First-principles data

When MgPt<sub>2</sub>AlGa (space group Fmm2) is calculated with PET-MAD-S 1.6 (machine-learned potential), the E<sub>form</sub> is -0.8 eV atom⁻¹.
When Y substituting for La in La2Sn2O7 (space group Fd-3m) (1 in 8) is calculated with r2SCAN+SOC, the substitution energy E<sub>sub</sub> is -0.2 eV.
When U<sub>2</sub>Ni<sub>3</sub>Al(10-10) (space group P6<sub>3</sub>/mmc) (4.5 Å film) is calculated with DFT-PBEsol, the mean distance to the closest neighbouring atom is 2.484 Å, the slab thickness between the outermost nuclei is 2.914 Å and the shortest nearest-neighbor distance is 2.400 Å.
When a neutral carbon-on-nickel antisite in ScCo<sub>2</sub>NiC (space group P4/mmm) (30-atom cell, from the pure elements) is calculated with DFT-HSE06 (remark: doubtful: it includes the strain energy of another functional's geometry), the defect formation energy is 2.5 eV.
When tin replacing zinc (next to 4 Mg and 8 Pt) in ordered Mg<sub>0.25</sub>Zn<sub>0.75</sub>Pt (space group I4/mmm) (1 in 15) is calculated with DFT-PBEsol (remark: doubtful), the near-Fermi-level density of states (DOS, window half-width ≈ 0.4 eV) is 0.236 states/eV per atom.
We ran PET-OMat-S (machine-learned potential) on a neutral Ag vacancy (next to 7 Ag, 1 Sr and 6 Zn) in SrAg7Zn5 (space group C2) (26-atom cell, from the pure elements) and found that its defect formation energy is 0.8 eV.
When Ta<sub>5</sub>TiIn<sub>2</sub> (space group I4/mmm) is calculated with HISS, the volume per atom is 18 Å3/atom.
When Nb<sub>12</sub>Al<sub>13</sub>Co (space group Cm) (close pair) is calculated with r2SCAN+SOC (remark: doubtful: it includes the strain energy of another functional's geometry), the energy of the pair relative to the two isolated defects is 1.000 eV.
We ran r2SCAN+D3(BJ)-ATM on Ti2Se3 (space group R-3c) and found that its calculated energy gap is 0.0 eV.
We ran PET-OMat-S (machine-learned potential) on a neutral ruthenium-on-beryllium antisite (site 1 of 2) in Be<sub>2</sub>Ru (space group P6<sub>3</sub>/mmc) (36-atom cell, Be-rich) and found that its defect formation energy is 2.7 eV.
We ran DFT-PBEsol on a neutral vacant indium site (site 3 of 4) in In<sub>2</sub>GaSb<sub>3</sub> (space group P3m1) (36-atom cell) and found that its calculated gap between the highest occupied and lowest unoccupied levels is 0.000 eV.
We ran r2SCAN+SOC on Sc<sub>4</sub>AgZn(101) (space group P4/mmm) (9.4 Å film) and found that its calculated energy gap is 0.0 eV.